DFT results

Crystal	Symmetry	Theory	Bulk modulus B [GPa]
Y2AgF8	C2/m	PBEsol	56
HfTiTe4	I-4m2	PBEsol	37
NaLiAgSb	F-43m	PBEsol	46
BaSrSn	F-43m	vdW-DF2	21
CdSiBr<sub>6</sub>	R-3	SG4	24
Pt<sub>4</sub>Si<sub>5</sub>Ge<sub>3</sub>	P-43m	HSE06	154
InAlSe<sub>2</sub>	I4/mcm	HSE06	31
A15 Cr<sub>3</sub>Pt	-	r²SCAN	283